Simulation summary

## amorphous In-Ga-Zn-O (In:Ga:Zn = 4:1:1), O atom (of a hydroxyl; neighbours In at 2.07 Å (which has 5 O), In at 2.16 Å (6 O); H at 0.999 Å; 1.0 Å from the defect) at interstitial H (charge +1; as a hydroxyl; nearest metals In at 2.7 Å, In at 2.8 Å, In at 2.9 Å, In at 3.0 Å and In at 3.1 Å)
LAK ΔSCF on r2SCAN geometries results
remark: a learned potential made the glass; includes a lasting rearrangement of the glass; without the cell's charged background, about 0.2 eV higher per unit of positive charge
O 1s core-level binding energy shift relative to the O average in the defect-free film: 1.55 eV

## amorphous SiO2 with 4.1 OH per nm², reaction O-[C4H12NSi]* + HfCp2Me2 → O-Hf(C5H5)2Me* + [C4H12NSi]Me (HfCp2Me2 = bis(cyclopentadienyl)dimethylhafnium) at a full inhibitor layer of bis(dimethylamino)dimethylsilane (bound by SiMe2(NMe2)2 + H* → SiC4H12N* + C2H7N; 2.1 per nm²), 1.45 nm² cell, gas at 10 Pa
transition-state theory on rev-vdW-DF2//r2SCAN+rVV10 results
remark: not checked against measurements; a higher saddle may lie on the way; from a constrained structure, not a true saddle; one patch of a glass that a learned potential made; the slab has a lower form; with estimated vibrations
base-10 logarithm of the per-site net rate in s⁻¹ at 150 °C, assuming no competing reactions: -28.3
base-10 logarithm of the per-site net rate in s⁻¹ at 250 °C, assuming no competing reactions: -23.4
base-10 logarithm of the per-site net rate in s⁻¹ at 350 °C, assuming no competing reactions: -20.0

## clean (0001) surface of cobalt, O atom (in C8H10O2Ru; bonded to C, and to Co of the surface; one of 2 alike) of the adsorbed product of the step Ru(dmbd)(CO)3 → Ru(dmbd)(CO)2* + CO* (dmbd = 2,3-dimethylbutadiene), surface concentration Γ = 1.19 nm⁻²
PBEsol ΔSCF on r2SCAN+rVV10 geometries results
remark: its lab check passed, but had no case like this; the product may have lower forms
BE(O 1s) relative to the Fermi edge with single-line experimental calibration: 530.97 eV

## O loss from adsorbed CO$_{2}$ to give CO* and O* on β-Mo$_{2}$N(001) with Mo/N termination
optB88-vdW//rev-vdW-DF2 results
remark: the same calculation in rev-vdW-DF2 missed its lab check; the barrier may be too low, as DFT didn't follow the whole path
forward barrier E$_{a}$,fwd, referenced to the adsorbed reactant: 0.54 eV
transition-state energy relative to the gas-phase reactant: -1.39 eV

## bare Mo(110), reaction [C5H14NSi]* + Mo(NMe2)4 → NMe2* + [C5H14NSi]Mo(NMe2)3* (Mo(NMe2)4 = tetrakis(dimethylamido)molybdenum) at a full inhibitor layer of (dimethylamino)trimethylsilane (bound by SiMe3(NMe2) → SiC5H14N* + ½ H2; 2.0 per nm²), 1.54 nm² cell, gas at 10 Pa
transition-state theory on r2SCAN+rVV10 results
remark: not checked against measurements; an unconfirmed saddle; with estimated vibrations
log10 of the attempt frequency for reaction from the adsorbed state in s⁻¹ at 250 °C: 9.4
lg(k/s⁻¹) for the reaction starting from the adsorbed state, 250 °C: -6.7

## Sn$_{2}$Cu$_{2}$La in P4/nmm, crystal structure from r2SCAN
r2SCAN + spin-orbit coupling results
product of bulk resistivity and electron mean free path for current along a, with constant mean free path: 15.5 ×10⁻¹⁶ Ω m²
product of bulk resistivity and electron mean free path for current along c, with constant mean free path: 26.7 ×10⁻¹⁶ Ω m²
resistivity-mean free path product ρλ in the constant-λ approximation (from the orientationally averaged conductivity): 18.0 ×10⁻¹⁶ Ω m²

## H$_{2}$O + Zr(OH)$_{3}$(NHZr(OH)$_{3}$) → Zr(OH)$_{3}$(NH$_{2}$) + Zr(OH)$_{4}$ (in water), 1 M undissociated species in pure water, implicit solvent only
PBE0-D3(BJ)/SMD//B3LYP-D4 results
remark: checked against only a few measurements
change in Gibbs energy on reaction at 25 °C: -70.0 kJ mol⁻¹

## tantalum disilicide in P6$_{2}$22, dissolved Co, rich conditions defined by equilibrium with the elemental solids or by vacancy formation energies falling to zero, other intermetallic or compound phases disregarded
RPBE on r2SCAN geometries results
remark: the same calculation in r2SCAN missed its lab check
equilibrium E$_{a}$ for Si-vacancy-assisted diffusion from the ground-state site, Ta-rich: 2.02 eV
equilibrium activation energy for diffusion by the Si vacancy mechanism, relative to its most stable site (Si-rich limit): 2.96 eV

## glassy InGaZnO$_{4}$, O atom (bonded to 1 In and 2 Ga; 2.13 Å from the defect) at an O vacancy (charge +2; the missing O was bonded to 3 In and 1 Ga; nearest metals In at 2.2 Å, Ga at 2.2 Å, In at 2.4 Å, In at 2.9 Å and Zn at 3.5 Å)
r2SCAN results
remark: such values missed their lab check; a learned potential made the glass
oxygen-17 quadrupolar coupling C_Q: 5.33 MHz
EFG asymmetry parameter η: 0.46

## β-silicon nitride, complex of a P-on-Si substitution and a N vacancy, ground-state structure at each charge state q
DD-r2SCAN results
remark: not checked against measurements
Ω$_{rel}$ at q = 0: -3.7 Å3
biaxial strain coefficient of the formation energy, (001) plane, tensile strain positive, charge state q = 0: 236 meV/%
strain derivative of the defect formation energy for uniaxial stress along [100] (tensile strain positive), charge state 0, minimum over defect orientations: 30 meV/%
highest slope of formation energy vs. tensile strain among defect orientations, uniaxial stress along [100], charge 0: 101 meV/%

## wurtzite gallium nitride, complex of a P-on-N substitution and a N self-interstitial, ground-state structure at each charge state q
r2SCAN results
remark: not checked against measurements
P$_{min}$ (q = 0), lowest principal value of the elastic dipole tensor P$_{ij}$ (P > 0 for expansion): 22.6 eV
intermediate principal elastic dipole component, charge 0 (sign convention: positive = expansive): 25.7 eV
largest principal value of the elastic dipole tensor in charge state 0 (positive for lattice expansion): 32.5 eV

## C14 Al$_{2}$Hf, crystal structure from r2SCAN
r2SCAN results
ballistic-limit conductance per cross-sectional area, current crossing the (0001) plane: 0.183 ×10¹⁵ S/m²
ballistic-limit conductance per cross-sectional area, current crossing the (10$\bar{1}$0) plane: 0.185 ×10¹⁵ S/m²
ballistic-limit conductance per cross-sectional area, current crossing the (11$\bar{2}$0) plane: 0.189 ×10¹⁵ S/m²
ballistic-limit conductance per cross-sectional area, current crossing the (10$\bar{1}$1) plane: 0.191 ×10¹⁵ S/m²